Simulation summary

According to r2SCAN, Rb3LuF6 (space group P21/c) has a centre of gravity of the occupied Rb p-orbital PDOS of -7.87 eV and an energy of the F p band bottom relative to the Rb p band top of 5.02 eV. According to r2SCAN, Cr2O5 (space group C2/c) has a ΔHf of -1.86 eV atom⁻¹. At the PBE level, Ba2CuO2Br (space group R-3m, rhombohedral) shows a calculated bandgap of 2.32 eV. At the HSE06 level, Sr2ScOsO6 (space group C2/m, monoclinic) shows a cell volume per atom of 12.7 A^3/atom. According to r2SCAN+rVV10, ZnRh2O4 (space group Fd-3m, cubic) has a ΔHf of -1.18 eV atom⁻¹. At the r2SCAN level, Mn2FeGaN (space group C2/m, monoclinic) shows a crystal density of 6.93 g/cc, a formation energy ΔEcp relative to the most competing phases of 52 meV per atom, a crystal binding energy relative to isolated atoms of 4.08 eV atom⁻¹ and an electronic DOS g(EF) of 0.34 per eV per atom. At the r2SCAN level, KNaCaSiO4 (space group I-4, tetragonal) shows a magnetic moment per atom of 0.00 μB/atom. According to PBE, CaCuN (space group P42/mmc, tetragonal) has a crystal density of 4.20 g/cc, a formation energy ΔEcp relative to the most competing phases of -50 meV per atom and a crystal binding energy relative to isolated atoms of 4.10 eV atom⁻¹.